Formula	Theory	Segregation energy ΔE_seg vs. bulk [eV]	Shift in the Schottky barrier for electrons [eV]	V_doped − V_undoped [Å^3]
arsenic incorporated interstitially in an amorphous Ti₀.₅₀Si₀.₅₀ film contacting Si (site 3 of sample 17, with 4 titanium and 4 silicon neighbors)	r2SCAN (VASP, relaxed, k points: 4)	-0.31	0.035	15.3